Computed values

Task: estimate the r2SCAN result for the (112) face of TbCuAsH (space group No. 129).
Answer: surface energy per unit area 1.01 J/m²

Task: estimate the r2SCAN+U result for Sr6YMn(BO3)6 (space group No. 2).
Answer: Λ50 (r2SCAN+U phonon BTE, 300 K) 22.0 nm and four-phonon scattering fraction for heat-carrying modes at 300 K from the Boltzmann transport equation with r2SCAN+U 8.4 %

Task: estimate the the Boltzmann equation for a metal (r2SCAN, scaled by Ziman's formula, with PBEsol's spin-orbit correction) result for Hf6NiSb2 (space group No. 189).
Answer: phonon-limited resistivity at 77 K from the Ziman formula (r2SCAN, including any spin-orbit correction) 8.72 μΩ-cm

Q: What does r2SCAN give for ordered HgGe0.5Si0.5As2 (space group No. 82)?
A: The photon-energy span of the hyperbolic band is 0.00 eV, the chroma is 7, the CIE 1976 lightness (L*) is 70, the redness (a*) is 6, the b* component in CIE L*a*b* color space is -3 and the solar-weighted absorptance of a planar surface is 56 %.

Q: What does HSE06 give for spinel Sn3N4 (space group No. 227)?
A: The theoretical energy gap is 1.71 eV.
As measured, it has a band gap of 1.55 eV (γ, spinel).

Task: estimate the Boltzmann equation in r2SCAN, with O's mass set to 64 result for Ga2Si2O7 (space group No. 15) (temperature: 300, mass of: O, mass: 64.0).
Answer: Tr(κph)/3 at T = 300 K from the phonon Boltzmann equation at the r2SCAN level, with one atomic species assigned a different mass 6.77 W m⁻¹ K⁻¹, maximum directional κL at 300 K from the r2SCAN phonon Boltzmann transport equation with one element's mass modified 8.07 W m⁻¹ K⁻¹, lowest directional κL at 300 K (r2SCAN, phonon BTE, mass of one element altered) 5.98 W m⁻¹ K⁻¹, lattice thermal conductivity anisotropy κ_max/κ_min at 300 K with one element's mass changed (BTE, r2SCAN) 1.35, direction-averaged κL at 300 K without isotope scattering (r2SCAN phonon BTE, modified atomic mass for one element) 6.81 W m⁻¹ K⁻¹ and average frequency-normalised phonon broadening at 300 K from Boltzmann transport in r2SCAN with a modified mass for one element 1.11 %

Q: What does r2SCAN give for Sr2PrSbO6 (space group No. 14)?
A: The κ_lat along the a axis at 300 K from the phonon Boltzmann equation in r2SCAN is 2.46 W m⁻¹ K⁻¹, the b-axis lattice thermal conductivity at 300 K from the Boltzmann transport equation with r2SCAN is 2.39 W m⁻¹ K⁻¹, the κL along c at 300 K (r2SCAN-BTE) is 2.33 W m⁻¹ K⁻¹, the phonon mean free path at 50% cumulative lattice thermal conductivity at 300 K (BTE, r2SCAN) is 22.6 nm, the direction-averaged phonon thermal conductivity of the isotopically pure crystal at 300 K from the Boltzmann transport equation with r2SCAN is 2.48 W m⁻¹ K⁻¹ and the 4-phonon to total scattering rate ratio for heat-carrying modes (phonon BTE, r2SCAN, 300 K) is 11.6 %.

Task: estimate the r2SCAN result for Ni5SnAs2 (space group Immm).
Answer: magnetic moment per atom 0.00 Bohr magnetons per atom

Task: estimate the r2SCAN result for NbPdSi (space group Pnma).
Answer: ω_max(Γ) without LO-TO splitting 387 cm⁻¹, frequency of the lowest-lying optical mode 103 cm⁻¹ and RMS phonon frequency 239.1 cm⁻¹

Q: What does r2SCAN linear response, Monte Carlo give for FeBe3 (space group No. 221) (transition: Curie)?
A: The Curie temperature from linear response is 1029 K.

Q: What does r2SCAN give for Cs3MnBr5 (space group No. 140)?
A: The shear modulus G is 7 GPa and the Young's modulus is 17 GPa.

Task: estimate the r2SCAN+rVV10 result for the (001) face of Sn4S5 (space group No. 87).
Answer: surface energy per unit area 0.34 J/m²

Task: estimate the r2SCAN+rVV10 result for AgAlCl4 (space group No. 82).
Answer: shear modulus G 3 GPa and Young's modulus 9 GPa

Task: estimate the perturbation theory (r2SCAN) result for ZnInAsTe (space group No. 160).
Answer: high-frequency dielectric constant used as input to AMSET 10.2

Task: estimate the r2SCAN with independent particles and HSE06's gap result for AsSe2 (space group No. 5).
Answer: polarization anisotropy of the absorption onset 0.33 eV, IPA optical dielectric constant 10.04, theoretical maximum solar cell efficiency for a film 30 nm thick 11.5 % and absorption coefficient at 589 nm 6.36 per μm

Task: estimate the PBEsol result for Ni7Al (space group I4/mmm).
Answer: formation enthalpy -0.21 eV atom⁻¹

Q: What does r2SCAN give for NiMn2Te4 (space group No. 227)?
A: The crystal density is 6.43 g/cm³, the formation energy with respect to competing phases is 68 meV per atom, the energy of cohesion is 3.26 eV atom⁻¹ and the density of states at the Fermi level is 0.59 per eV per atom.

Q: What does HSE06 give for AgCd2AlSe4 (space group I-42m)?
A: The theoretical minimum direct energy gap is 1.81 eV, the theoretical Eg (with SOC) is 1.74 eV, the crystal density is 5.22 g/cm³ and the formation energy with respect to competing phases is -1 meV per atom.

Task: estimate the r2SCAN+rVV10 result for TlIBr2 (space group No. 166).
Answer: cell volume per atom 44.4 Å^3/atom

Q: What does r2SCAN give for Ti2Nb5Mo4 (space group No. 12)?
A: The cell volume per atom is 16.8 Å^3/atom.

Q: What does r2SCAN give for the (010) surface of La3BiTe2 (space group Cmmm)?
A: The vacuum work function is 3.05 eV.

Q: What does r2SCAN give for YScO2(O2) (space group No. 8)?
A: The optical dielectric constant is 4.20, the lowest optical phonon frequency ω_opt(Γ) is 166 cm⁻¹, the maximum phonon frequency ω_max at Γ (with NAC) is 908 cm⁻¹ and the mean polar phonon frequency is 317 cm⁻¹.

Task: estimate the r2SCAN result for Mn3FeS6 (space group No. 148).
Answer: compression modulus 55 GPa

Task: estimate the r2SCAN+rVV10 result for AlAsO4 (space group P3121).
Answer: compression modulus 38 GPa
Experimentally, it has a bulk modulus of 36 GPa (trigonal).

Task: estimate the r2SCAN result for rock-salt ZrAs.
Answer: crystal density 6.78 g/cm³, formation energy with respect to competing phases 65 meV per atom, energy of cohesion 5.55 eV atom⁻¹ and density of states at the Fermi level 0.50 per eV per atom

Q: What does r2SCAN+rVV10 give for ordered Mg0.5Zn0.5S (space group No. 33) (temperature: 300)?
A: The lattice thermal conductivity along the most conductive direction at 300 K (BTE, r2SCAN) is 13.68 W m⁻¹ K⁻¹, the direction-averaged phonon thermal conductivity of the isotopically pure crystal at 300 K from the Boltzmann transport equation with r2SCAN is 12.98 W m⁻¹ K⁻¹, the 4-phonon to total scattering rate ratio for heat-carrying modes (phonon BTE, r2SCAN, 300 K) is 9.0 %, the phonon mean free path at 50% cumulative lattice thermal conductivity at 300 K (BTE, r2SCAN) is 176.3 nm, the κ_lat along the a axis at 300 K from the phonon Boltzmann equation in r2SCAN is 11.71 W m⁻¹ K⁻¹ and the b-axis lattice thermal conductivity at 300 K from the Boltzmann transport equation with r2SCAN is 12.32 W m⁻¹ K⁻¹.

Q: What does HSE06 with spin-orbit coupling where it matters, at 300 K give for GaGeSe (space group No. 166)?
A: The electron density-of-states effective mass (HSE06) is 0.12 m0.

Task: estimate the r2SCAN result for Y12Co6Bi (space group No. 204).
Answer: magnetic moment per atom 0.06 Bohr magnetons per atom

Task: estimate the r2SCAN result for skutterudite Sn3Ir2Te3.
Answer: formation enthalpy -0.45 eV atom⁻¹

Task: estimate the r2SCAN with the coupling to phonons result for YZrB4 (space group No. 191).
Answer: linear specific heat coefficient γel (r2SCAN, incl. any SOC correction) 4.09 mJ/(mol K²)

Q: What does r2SCAN with the gap of HSE06, with independent particles give for MgBe2N2 (space group No. 164)?
A: The max. principal RI (λ = 1310 nm) is 2.09.

Task: estimate the r2SCAN result for GaAlSb2 (space group I-42d).
Answer: shear modulus G 34 GPa and Young's modulus 84 GPa